Simulation summary

crystal & case & functional & remark & result \\
\hline
the reaction ring-C6* → chain-C6* on Si-terminated TaSi2(10-12) & chain-C6: a chain of bare carbon atoms, ring-C6: a ring of bare carbon atoms & harmonic transition-state theory on rev-vdW-DF2 & this method missed its lab check on barriers; the surface itself rearranges & log10(k$_1$/s⁻¹), forward step, T = 200 °C 7.2; log10(k$_1$/s⁻¹), forward step, T = 300 °C 8.3; log10(k$_1$/s⁻¹), forward step, T = 400 °C 9.1; log10 of the reverse rate constant in s⁻¹ at 300 °C -0.6 \\
reaction AlH(Me-amd)* → Al(Me-amd)* + H* on Ir(111) & Me-amd: N,N'-dimethylacetamidinate & harmonic transition-state theory on optB88-vdW//rev-vdW-DF2 & the same calculation in rev-vdW-DF2 missed its lab check on barriers; a bond is so stretched that an adsorbate may be little more than its pieces & log10(k$_1$/s⁻¹), forward step, T = 200 °C 11.5; log10(k$_1$/s⁻¹), forward step, T = 300 °C 11.8; log10(k$_1$/s⁻¹), forward step, T = 400 °C 12.1 \\
Mo(CH$_2$CHCH$_2$)$_4$* → Mo(CH$_2$CHCH$_2$)$_3$(CH$_2$CHCH)* + H* on Mo(110) & - & harmonic transition-state theory on rev-vdW-DF2 & this method missed its lab check on barriers; the barrier may be too low, as DFT didn't follow the whole path & log10(k$_1$/s⁻¹), forward step, T = 200 °C 7.9; log10(k$_1$/s⁻¹), forward step, T = 300 °C 8.7; log10(k$_1$/s⁻¹), forward step, T = 400 °C 9.4; common logarithm of the rate constant of the back reaction in s⁻¹ per site, at 300 °C and unit coverages -30.1; log10 of the probability of reaction per surface impingement from the gas at 300 °C 0.0 \\
reaction AlH3(N(CH3)3)* → AlH2(N(CH3)3)* + H* on Al/Ni-terminated NiAl(110) precovered with 8.5 CO per nm² & surface cell area 0.94 nm² & harmonic transition-state theory on r²SCAN+rVV10//rev-vdW-DF2 & the same calculation in rev-vdW-DF2 missed its lab check on clean surfaces' barriers; the saddle has no imaginary mode on a rigid slab; the layer rearranges into a higher form than its reference, and a lower one may exist; may be too fast, as any rise to the separated fragments isn't counted & log10(k$_1$/s⁻¹), forward step, T = 200 °C 9.3; log10(k$_1$/s⁻¹), forward step, T = 300 °C 9.8; log10(k$_1$/s⁻¹), forward step, T = 400 °C 10.1; log10 of the reactive sticking probability at 300 °C, assuming no blocking by the layer -0.7 \\
Al(CH$_3$)$_2$Cl(ads) → Al(CH$_3$)Cl(ads) + CH$_3$(ads) on θ-CuAl$_2$(001) (Al-terminated, Cu precoverage 21.9 nm⁻²) & surface cell area 1.46 nm² & harmonic transition-state theory on RPBE//rev-vdW-DF2 & the surface itself rearranges; the layer rearranges into a lower form than its reference; an adsorbed state may be short-lived; it may split as it lands; the layer has a lower arrangement that the search missed; the barrier may be too high, as the path starts above the reactants' lowest state; counts from the reactant's rearranged layer; the top may be too high, as its layer is in a higher form than the reactant's; the layer is metastable; may be too fast, as any rise to the separated fragments isn't counted & log10(k$_1$/s⁻¹), forward step, T = 200 °C 3.0; log10(k$_1$/s⁻¹), forward step, T = 300 °C 4.9; log10(k$_1$/s⁻¹), forward step, T = 400 °C 6.2 \\
reaction Cu(acac)* → Cu(CH3C(O)CHC(CH2)O)* + H* on Cu(111) & acac: acetylacetonate & harmonic transition-state theory on rev-vdW-DF2 & this method missed its lab check on barriers & log10(k$_1$/s⁻¹), forward step, T = 200 °C 0.2; log10(k$_1$/s⁻¹), forward step, T = 300 °C 2.3; log10(k$_1$/s⁻¹), forward step, T = 400 °C 3.8; common logarithm of the rate constant of the back reaction in s⁻¹ per site, at 300 °C and unit coverages 7.6 \\
cyclo[C(CHCH)CHCHCHCH]* + O* → cyclo[C(CHC)CHCHCHCH]* + OH* on Ru(0001) & - & harmonic transition-state theory on RPBE//rev-vdW-DF2 & - & log10(k$_f$/s⁻¹) at 200 °C, per site at unit coverages -1.0; log10(k$_f$/s⁻¹) at 300 °C, per site at unit coverages 1.6; log10(k$_f$/s⁻¹) at 400 °C, per site at unit coverages 3.3; common logarithm of the rate constant of the back reaction in s⁻¹ per site, at 300 °C and unit coverages 5.0 \\
SiCl$_3$I(a) → SiCl$_2$I(a) + Cl(a) on the Si-terminated (110) face of Mo$_3$Si & - & harmonic transition-state theory on RPBE//rev-vdW-DF2 & an adsorbed state has a lower form, perhaps behind a barrier; DFT didn't follow the whole path; the reactant is unbound in this method, so this means little & log10(k$_1$/s⁻¹), forward step, T = 200 °C 9.3; log10(k$_1$/s⁻¹), forward step, T = 300 °C 9.9; log10(k$_1$/s⁻¹), forward step, T = 400 °C 10.2 \\
the reaction CHNH2* → CHNH* + H* on Mo/N-terminated β-Mo2N(001) & - & harmonic transition-state theory on rev-vdW-DF2 & this method missed its lab check on barriers & log10(k$_1$/s⁻¹), forward step, T = 200 °C 6.8; log10(k$_1$/s⁻¹), forward step, T = 300 °C 7.9; log10(k$_1$/s⁻¹), forward step, T = 400 °C 8.7; common logarithm of the rate constant of the back reaction in s⁻¹ per site, at 300 °C and unit coverages 0.4 \\
elementary step Ti(NH$_2$)Cl$_4$* → TiCl$_4$* + NH$_2$* on TiN(100) with mixed N/Ti termination & - & harmonic transition-state theory on r²SCAN+rVV10//rev-vdW-DF2 & the same calculation in rev-vdW-DF2 missed its lab check on barriers & log10(k$_1$/s⁻¹), forward step, T = 200 °C 0.2; log10(k$_1$/s⁻¹), forward step, T = 300 °C 2.4; log10(k$_1$/s⁻¹), forward step, T = 400 °C 3.9; common logarithm of the rate constant of the back reaction in s⁻¹ per site, at 300 °C and unit coverages 1.5 \\
C$_2$H$_2$(a) → CHC(a) + H(a) on the Al-terminated (110) face of Al$_3$Ti & - & harmonic transition-state theory on RPBE//rev-vdW-DF2 & - & log10(k$_1$/s⁻¹), forward step, T = 200 °C 4.9; log10(k$_1$/s⁻¹), forward step, T = 300 °C 6.4; log10(k$_1$/s⁻¹), forward step, T = 400 °C 7.5; common logarithm of the rate constant of the back reaction in s⁻¹ per site, at 300 °C and unit coverages 11.1; log10 of the probability of reaction per surface impingement from the gas at 300 °C 0.0 \\
elementary step CH$_2$NCH$_2$* → CH$_2$N* + CH$_2$* on HfN(100) with mixed Hf/N termination & - & harmonic transition-state theory on rev-vdW-DF2 & this method missed its lab check on barriers; the program warned about an electronic state & log10(k$_1$/s⁻¹), forward step, T = 200 °C 2.6; log10(k$_1$/s⁻¹), forward step, T = 300 °C 4.4; log10(k$_1$/s⁻¹), forward step, T = 400 °C 5.7; common logarithm of the rate constant of the back reaction in s⁻¹ per site, at 300 °C and unit coverages 5.4 \\
the reaction CH3CHOH* → CH3COH* + H* on Rh(111) & - & harmonic transition-state theory on rev-vdW-DF2 & this method missed its lab check on barriers & log10(k$_1$/s⁻¹), forward step, T = 200 °C 10.2; log10(k$_1$/s⁻¹), forward step, T = 300 °C 10.6; log10(k$_1$/s⁻¹), forward step, T = 400 °C 11.0; common logarithm of the rate constant of the back reaction in s⁻¹ per site, at 300 °C and unit coverages 5.5 \\
decomposition of adsorbed SiClN(C(CH$_3$)(NCH(CH$_3$)$_2$))(CH(CH$_3$)$_2$) to adsorbed N,N'-diisopropylacetamidinate and adsorbed SiCl on the Ni termination of δ-Ni$_2$Si(100) (indexed with b < a < c) & iPr-amd: N,N'-diisopropylacetamidinate & harmonic transition-state theory on r²SCAN+rVV10//rev-vdW-DF2 & the same calculation in rev-vdW-DF2 missed its lab check on barriers & log10(k$_1$/s⁻¹), forward step, T = 200 °C 3.7; log10(k$_1$/s⁻¹), forward step, T = 300 °C 5.2; log10(k$_1$/s⁻¹), forward step, T = 400 °C 6.3; common logarithm of the rate constant of the back reaction in s⁻¹ per site, at 300 °C and unit coverages 7.8 \\
dissociation of Al(CH$_3$CH(CH$_2$)CH$_3$)2(Cp)* into Al(CH$_3$CH(CH$_2$)CH$_3$)(Cp)* and CH$_3$CH(CH$_2$)CH$_3$* on Al/Co-terminated CoAl(110) & - & harmonic transition-state theory on rev-vdW-DF2 & this method missed its lab check on barriers & log10(k$_1$/s⁻¹), forward step, T = 200 °C 8.4; log10(k$_1$/s⁻¹), forward step, T = 300 °C 9.1; log10(k$_1$/s⁻¹), forward step, T = 400 °C 9.6; log10 of the probability of reaction per surface impingement from the gas at 300 °C 0.0 \\
the reaction Al(C2H5)3* → Al(C2H5)2* + C2H5* on Al-terminated RuAl(100) precovered with 4.7 C2H5 per nm² & 1.07 nm² cell & harmonic transition-state theory on RPBE//rev-vdW-DF2 & the barrier may be too high, as the path starts above the reactants' lowest state; the layer rearranges into a higher form than its reference, and a lower one may exist; may be too fast, as any rise to the separated fragments isn't counted; the reactant is unbound in this method, so this means little & log10(k$_1$/s⁻¹), forward step, T = 200 °C -22.1; log10(k$_1$/s⁻¹), forward step, T = 300 °C -16.6; log10(k$_1$/s⁻¹), forward step, T = 400 °C -12.8 \\
the reaction SiF3CH3* → CH3* + SiF3* on Si-terminated hexagonal MoSi2(10-11) & - & harmonic transition-state theory on RPBE//rev-vdW-DF2 & - & log10(k$_1$/s⁻¹), forward step, T = 200 °C -13.3; log10(k$_1$/s⁻¹), forward step, T = 300 °C -9.0; log10(k$_1$/s⁻¹), forward step, T = 400 °C -6.0; common logarithm of the rate constant of the back reaction in s⁻¹ per site, at 300 °C and unit coverages -7.2; log10 of the probability of reaction per surface impingement from the gas at 300 °C -25.6 \\
NbI$_2$(a) → NbI(a) + I(a) on the Si-terminated (10$\bar{1}$2) face of NbSi$_2$ & - & harmonic transition-state theory on optB88-vdW//rev-vdW-DF2 & the same calculation in rev-vdW-DF2 missed its lab check on barriers; the surface itself rearranges & log10(k$_1$/s⁻¹), forward step, T = 200 °C 8.8; log10(k$_1$/s⁻¹), forward step, T = 300 °C 9.5; log10(k$_1$/s⁻¹), forward step, T = 400 °C 10.0 \\
cleavage of adsorbed SiClN(C(CH$_3$)(NCH$_3$))(CH$_3$) into surface-bound N,N'-dimethylacetamidinate and SiCl on the silicon-terminated (011) face of MnP-type RhSi (axes chosen so that b < a < c) & Me-amd: N,N'-dimethylacetamidinate & harmonic transition-state theory on RPBE//rev-vdW-DF2 & - & log10(k$_1$/s⁻¹), forward step, T = 200 °C 5.7; log10(k$_1$/s⁻¹), forward step, T = 300 °C 7.0; log10(k$_1$/s⁻¹), forward step, T = 400 °C 7.9 \\
the reaction CHCHCHCHCH* → CHCHCH* + C2H2* on Ni/Si-terminated NiSi(111) & - & harmonic transition-state theory on optB88-vdW//rev-vdW-DF2 & the same calculation in rev-vdW-DF2 missed its lab check on barriers & log10(k$_1$/s⁻¹), forward step, T = 200 °C 4.4; log10(k$_1$/s⁻¹), forward step, T = 300 °C 6.0; log10(k$_1$/s⁻¹), forward step, T = 400 °C 7.1; common logarithm of the rate constant of the back reaction in s⁻¹ per site, at 300 °C and unit coverages -0.1 \\
reaction (EtCp)* → cyclo[C(CHCH3)CHCHCHCH]* + H* on Al/Ir-terminated IrAl(110) & - & harmonic transition-state theory on r²SCAN+rVV10//rev-vdW-DF2 & the same calculation in rev-vdW-DF2 missed its lab check on barriers & log10(k$_1$/s⁻¹), forward step, T = 200 °C 12.3; log10(k$_1$/s⁻¹), forward step, T = 300 °C 12.4; log10(k$_1$/s⁻¹), forward step, T = 400 °C 12.4; common logarithm of the rate constant of the back reaction in s⁻¹ per site, at 300 °C and unit coverages 6.1 \\
reaction Ta((CH3)3CN)(N(CH3)2)2(NH2)* → Ta((CH3)3CN)(HN(CH3)2)(N(CH3)2)(NH)* on N-terminated ε-TaN(10-11) & - & harmonic transition-state theory on r²SCAN+rVV10//rev-vdW-DF2 & the same calculation in rev-vdW-DF2 missed its lab check on barriers & log10(k$_1$/s⁻¹), forward step, T = 200 °C 5.6; log10(k$_1$/s⁻¹), forward step, T = 300 °C 7.1; log10(k$_1$/s⁻¹), forward step, T = 400 °C 8.2; log10 of the reverse rate constant in s⁻¹ at 300 °C 3.1 \\
the reaction AlBrCl2* → AlCl2* + Br* on Al/Sc-terminated Al3Sc(111) & - & harmonic transition-state theory on r²SCAN+rVV10//rev-vdW-DF2 & the same calculation in rev-vdW-DF2 missed its lab check on barriers & log10(k$_1$/s⁻¹), forward step, T = 200 °C 11.3; log10(k$_1$/s⁻¹), forward step, T = 300 °C 11.6; log10(k$_1$/s⁻¹), forward step, T = 400 °C 11.7; common logarithm of the rate constant of the back reaction in s⁻¹ per site, at 300 °C and unit coverages 9.5; log10 of the probability of reaction per surface impingement from the gas at 300 °C 0.0 \\
decomposition of adsorbed SiI$_2$OCH(CH$_2$N(CH$_3$)$_2$)(CH$_3$) to adsorbed dmap and SiI$_2$ on silicon-terminated NiSi$_2$(111) & dmap: 1-dimethylamino-2-propoxide & harmonic transition-state theory on optB88-vdW//rev-vdW-DF2 & the same calculation in rev-vdW-DF2 missed its lab check on barriers; the saddle has no imaginary mode on a rigid slab; a reactant or product has no intact minimum & log10(k$_1$/s⁻¹), forward step, T = 200 °C 4.9; log10(k$_1$/s⁻¹), forward step, T = 300 °C 6.2; log10(k$_1$/s⁻¹), forward step, T = 400 °C 7.2 \\
the reaction AlH3Cl* → AlH3* + Cl* on W(110) & - & harmonic transition-state theory on r²SCAN+rVV10//rev-vdW-DF2 & the same calculation in rev-vdW-DF2 missed its lab check on barriers & log10(k$_1$/s⁻¹), forward step, T = 200 °C 7.3; log10(k$_1$/s⁻¹), forward step, T = 300 °C 8.3; log10(k$_1$/s⁻¹), forward step, T = 400 °C 9.0; common logarithm of the rate constant of the back reaction in s⁻¹ per site, at 300 °C and unit coverages 8.0 \\